Compound & Space group & System & Functional & Theoretical bandgap energy [eV] \\
\hline
intermetallic ThNi2Rh3 & P6/mmm, #191 & - & r²SCAN & 0.0 \\
HgZnSeI2 & Cm, #8 & - & HSE06 & 2.2 \\
niobium telluride (Nb3Te5) & C2/m, #12 & - & r2SCAN+rVV10 & 0.0 \\
SrLa2MnAl2O9 & I4/mmm, #139 & - & HSE06 & 1.8 \\
indium tungsten oxide (In2WO6) & Pbcn, #60 & spin polarisation off & r²SCAN & 3.0 \\
TiP2Se6 & R3, #146 & - & r2SCANh & 2.0 \\
La7B & C2/m & - & r²SCAN & 0.0 \\
Ca2GeSiO6 & P21/c, #14 & - & r²SCAN & 3.6 \\